{"compound": "Cu2InScO4", "space_group": "P-3m1", "method": "MACE-MPA-0 (machine-learned potential)", "Hill-averaged shear modulus GH [GPa]": 36.16, "Hill-averaged Young's modulus [GPa]": 98.80, "C11 [GPa]": 175.5, "C12 [GPa]": 71.13, "C13 [GPa]": 86.02, "C33 [GPa]": 316.2}
{"compound": "HfMo3N4", "space_group": "C2/m", "method": "MACE-MPA-0 (machine-learned potential)", "Hill-averaged shear modulus GH [GPa]": 141.8, "Hill-averaged Young's modulus [GPa]": 372.2}
{"compound": "Zn2SeTe", "space_group": "P3m1", "method": "Stillinger-Weber (force field)", "Hill-averaged shear modulus GH [GPa]": 32.69, "Hill-averaged Young's modulus [GPa]": 86.06, "C11 [GPa]": 132.2, "C12 [GPa]": 63.21, "C13 [GPa]": 49.13, "C33 [GPa]": 118.7}
{"compound": "Ni3CoAl6", "space_group": "P3m1", "method": "PET-OMat-S (machine-learned potential)", "Hill-averaged shear modulus GH [GPa]": 80.54, "Hill-averaged Young's modulus [GPa]": 201.3, "C11 [GPa]": 233.3, "C12 [GPa]": 92.32, "C13 [GPa]": 70.11, "C33 [GPa]": 274.8}
{"compound": "nickel chromate (NiCrO4)", "space_group": "Pnma", "method": "SevenNet-0 (machine-learned potential)", "Hill-averaged shear modulus GH [GPa]": 18.33, "Hill-averaged Young's modulus [GPa]": 41.67, "isotropic Poisson ratio (VRH)": 0.137, "longitudinal wave velocity of the polycrystalline aggregate [km s⁻¹]": 3.387, "isotropic aggregate VS [km s⁻¹]": 2.197, "elastic-constant Debye temperature TD [K]": 307.2}
{"compound": "HfTiSe4", "space_group": "P2_1/m", "method": "MACE-MPA-0 (machine-learned potential)", "Hill-averaged shear modulus GH [GPa]": 25.32, "Hill-averaged Young's modulus [GPa]": 66.15, "isotropic Poisson ratio (VRH)": 0.306, "longitudinal wave velocity of the polycrystalline aggregate [km s⁻¹]": 3.667, "isotropic aggregate VS [km s⁻¹]": 1.938, "elastic-constant Debye temperature TD [K]": 229.3}
{"compound": "Ba2PbSn3O9", "space_group": "P4/mmm", "method": "MACE-MPA-0 (machine-learned potential)", "Hill-averaged shear modulus GH [GPa]": 80.72, "Hill-averaged Young's modulus [GPa]": 202.1, "C11 [GPa]": 243.6, "C12 [GPa]": 82.24, "C13 [GPa]": 80.45, "C33 [GPa]": 249.1}
{"compound": "Pb2HfTiO6", "space_group": "Amm2", "method": "SevenNet-0 (machine-learned potential)", "Hill-averaged shear modulus GH [GPa]": 34.11, "Hill-averaged Young's modulus [GPa]": 92.66}